First-principles data

nickel silicide Ni2Si (Pnma), freestanding [100]-oriented nanowire, 0.47 nm in diameter,, 8-atom Ni5Si3 repeat unit by r2SCAN (remark: this method missed its lab check on elements' work functions; magnetic here, unlike the bulk, perhaps spuriously) -> workfunction ϕ 4.61 eV
tantalum silicide Ta2Si (I4/mcm), freestanding [110]-oriented nanowire, 0.48 nm in diameter,, 10-atom Ta6Si4 repeat unit by PBEsol on rescaled r2SCAN geometries (remark: this method missed its lab check on elements' work functions) -> workfunction ϕ 3.88 eV
acetylacetonate (acac) adlayer on Rh(100), 1.16 nm² cell, acac: acetylacetonate by rev-vdW-DF2 (remark: a forced packing, past saturation) -> Φ(θ = 5.2 nm⁻²) 4.00 eV, q_Bader per adsorbate (average, 5.2 nm⁻²) -0.49 e
an adlayer of CH3C on Al/Ru-terminated RuAl(110), 1.01 nm² cell by rev-vdW-DF2 -> Φ(θ = 8.9 nm⁻²) 3.31 eV, q_Bader per adsorbate (average, 8.9 nm⁻²) -0.71 e, Φ(θ = 9.9 nm⁻²) 3.38 eV, q_Bader per adsorbate (average, 9.9 nm⁻²) -0.78 e